{"formula": "AlN(10-10), with one OH on each top Al and one H on each top N", "case": "band of the bend of OH bonded to Al (mixed with the Al-O stretch of OH bonded to Al; 4 modes per cell) at the reacting site before the step O-H* + MoO2Cl2 → O-MoO2Cl* + HCl, 0.9 nm² cell", "xc": "r2SCAN+rVV10", "remark": "not checked against measurements", "IIR per cell (E ⊥ surface) [km/mol]": 31}
{"formula": "amorphous Ga-Zn oxide (Ga:Zn = 1:2)", "case": "O atom (bonded to 2 Ga and 1 Zn; 3.08 Å from the defect) at an O vacancy holding one H (charge -1; as H on metal; the missing O was bonded to 1 Ga and 2 Zn; nearest metals Zn at 1.5 Å, Ga at 1.6 Å, Zn at 1.9 Å, Ga at 3.2 Å and Zn at 3.2 Å)", "xc": "r2SCAN", "remark": "not checked against measurements; a learned potential made the glass; metals trap two of the electrons, and in HSE06 such forms are almost never as stable as charge +1; without the cell's charged background, about 0.2 eV higher per unit of positive charge; with the core hole its sign may differ", "initial-state ΔBE(O 1s) vs. the O mean in the defect-free film [eV]": -0.18, "initial-state oxygen 1s core-electron binding energy minus that of the same atom without the defect [eV]": -0.25}
{"formula": "Ge(111) with a full Cl monolayer, one per outermost Ge, plus 21.7 adsorbed O per nm²", "case": "reaction H2O(g) → O(surface) + H2(g), lateral cell area of 1.25 nm²", "xc": "rev-vdW-DF2//r2SCAN+rVV10", "remark": "r2SCAN+rVV10 missed its lab check on metals; a rebuilt layer, which a real surface needn't reach", "mean energy of reaction for building up this coverage from zero [eV]": 0.05}
{"formula": "AlH2(N(CH3)3) adsorbed on Al/Cu-terminated θ-CuAl2(101)", "xc": "RPBE//rev-vdW-DF2", "remark": "the same calculation in rev-vdW-DF2 missed its lab check", "formation energy relative to Al(s), CH4(g), NH3(g) and H2(g) [eV]": 2.81}
{"formula": "gaseous WO3", "case": "name: tungsten trioxide", "xc": "B2GP-PLYP-D3(BJ)//ωB97X-D3(BJ)", "remark": "this method's mean absolute error is over its lab check's limit", "AEA [eV]": 3.28}
{"formula": "Q³ α-cristobalite SiO2(101) surface (4.9 SiOH nm⁻²)", "case": "band of the Mo-N stretch of N bonded to two C and Mo (3 modes per cell) at the reacting site after the step O-H* + Mo(NMe2)4 → O-Mo(NMe2)3* + HNMe2, lateral cell size 1.6 nm²", "xc": "rev-vdW-DF2", "remark": "not checked against measurements; the product may have lower forms; less sure, as it couples to atoms that were held", "IIR per cell (E ⊥ surface) [km/mol]": 11}
{"formula": "amorphous Ga-Zn oxide (Ga:Zn = 5:1)", "case": "H atom (of a hydroxyl; nearest O at 0.973 and 2.38 Å; its O has Ga at 1.89 Å (which has 4 O), Ga at 1.89 Å (3 O)) at an O vacancy holding two H (charge +2; as one H on metal and a hydroxyl; the missing O was bonded to 3 Ga; nearest metals Ga at 1.8 Å, Ga at 2.0 Å, Ga at 2.2 Å, Ga at 3.1 Å and Zn at 3.6 Å)", "xc": "r2SCAN", "remark": "such values missed their lab check, which had only other elements; a learned potential made the glass", "C_Q(²H) [MHz]": 0.275, "η (EFG)": 0.10}
{"formula": "amorphous In-Ga-Zn oxide (In:Ga:Zn = 3:1:2)", "case": "O atom (bonded to 4 In; 2.75 Å from the defect) at an O vacancy (charge +2; the missing O was bonded to 4 In; nearest metals In at 2.3 Å, In at 2.4 Å, In at 2.5 Å, In at 2.6 Å and Ga at 3.5 Å)", "xc": "r2SCAN", "remark": "such values missed their lab check; a learned potential made the glass", "¹⁷O quadrupole coupling constant (C_Q) [MHz]": -1.94, "η (EFG)": 0.87}